Task: estimate the EAM (force field) result for Co6PdPt3Ni4 intermetallic (space group P1, triclinic).
Answer: softest optical mode frequency at q = 0 (negative if unstable) 67.08 cm^-1

Q: What does PET-OMat-S (machine-learned potential) give for RhAgIr6 (space group P4/mmm)?
A: The softest optical mode frequency at q = 0 (negative if unstable) is 81.71 cm^-1.